Pb3CdSe4 (space group No. 123) (-1% biaxial strain in the (100) plane) was studied in r²SCAN, where its energy relative to the unstrained cell equals 1.876 meV/atom and its mean in-plane stress, positive in tension equals -1.023 GPa.